formula  space group  theory  remark  mixing enthalpy with respect to Cm TaNb3B4 and Cm TaNb3C4 [meV/atom]
monoclinic Nb3TaBC3  Cm  r²SCAN  doubtful: the cell and its end members may not have kept one structure  514.9